{"formula": "monoclinic Pb8Se3S3", "sg": "C2/m, No. 12", "xc": "HISS", "remark": "doubtful: it includes the strain energy of another functional's geometry", "energy of mixing ΔE_mix (reference states: Pb4S3 and Pb4Se3, both in space group R-3m) [meV/atom]": 4.067}